Computed values

YB2C2 (I4/mcm) was studied in LDA, where its DOS within ~0.2 eV of E_F equals 0.169 states/eV per atom.